First-principles data

gaseous MoMeCl5, name: pentachloro(methyl)molybdenum; binary-encounter-Bethe (BEB) theory on G0W0 levels//ωB97X-D3(BJ) (remark: not checked against measurements); total ionisation cross section σ_ion for 100 eV electrons 24.7 Å²; total ionisation cross section σ_ion for 200 eV electrons 19.1 Å²; total ionisation cross section σ_ion for 500 eV electrons 11.0 Å²; total ionisation cross section σ_ion for 1000 eV electrons 6.57 Å²
gaseous RuClBr, name: bromochlororuthenium; binary-encounter-Bethe (BEB) theory on G0W0 levels//ωB97X-D3(BJ) (remark: not checked against measurements); total ionisation cross section σ_ion for 100 eV electrons 12.7 Å²; total ionisation cross section σ_ion for 200 eV electrons 9.89 Å²; total ionisation cross section σ_ion for 500 eV electrons 5.74 Å²; total ionisation cross section σ_ion for 1000 eV electrons 3.46 Å²
gaseous TiF4(thf), name: tetrafluoro(tetrahydrofuran)titanium; binary-encounter-Bethe (BEB) theory on G0W0 levels//ωB97X-D3(BJ) (remark: not checked against measurements); total ionisation cross section σ_ion for 100 eV electrons 19.5 Å²; total ionisation cross section σ_ion for 200 eV electrons 16.9 Å²; total ionisation cross section σ_ion for 500 eV electrons 10.7 Å²; total ionisation cross section σ_ion for 1000 eV electrons 6.67 Å²
gaseous IrOCl3, name: trichlorooxoiridium; binary-encounter-Bethe (BEB) theory on G0W0 levels//ωB97X-D3(BJ) (remark: not checked against measurements); total ionisation cross section σ_ion for 100 eV electrons 16.4 Å²; total ionisation cross section σ_ion for 200 eV electrons 13.1 Å²; total ionisation cross section σ_ion for 500 eV electrons 7.72 Å²; total ionisation cross section σ_ion for 1000 eV electrons 4.69 Å²
gaseous GaHBr2, name: dibromohydridogallium; binary-encounter-Bethe (BEB) theory on G0W0 levels//ωB97X-D3(BJ) (remark: not checked against measurements); total ionisation cross section σ_ion for 100 eV electrons 11.0 Å²; total ionisation cross section σ_ion for 200 eV electrons 8.48 Å²; total ionisation cross section σ_ion for 500 eV electrons 5.03 Å²; total ionisation cross section σ_ion for 1000 eV electrons 3.11 Å²
gaseous MoF2Cl4, name: tetrachlorodifluoromolybdenum; binary-encounter-Bethe (BEB) theory on G0W0 levels//ωB97X-D3(BJ) (remark: not checked against measurements); total ionisation cross section σ_ion for 100 eV electrons 19.6 Å²; total ionisation cross section σ_ion for 200 eV electrons 15.8 Å²; total ionisation cross section σ_ion for 500 eV electrons 9.46 Å²; total ionisation cross section σ_ion for 1000 eV electrons 5.78 Å²
gaseous WCl5(OtBu), name: (tert-butoxo)pentachlorotungsten; binary-encounter-Bethe (BEB) theory on Hartree-Fock orbitals with an ωB97M-V threshold (remark: not checked against measurements); total ionisation cross section σ_ion for 100 eV electrons 29.4 Å²; total ionisation cross section σ_ion for 200 eV electrons 23.4 Å²; total ionisation cross section σ_ion for 500 eV electrons 13.7 Å²; total ionisation cross section σ_ion for 1000 eV electrons 8.29 Å²
gaseous C2F5, name: pentafluoroethyl radical; binary-encounter-Bethe (BEB) theory on G0W0 levels//ωB97X-D3(BJ) (remark: not checked against measurements); total ionisation cross section σ_ion for 100 eV electrons 8.63 Å²; total ionisation cross section σ_ion for 200 eV electrons 8.08 Å²; total ionisation cross section σ_ion for 500 eV electrons 5.43 Å²; total ionisation cross section σ_ion for 1000 eV electrons 3.48 Å²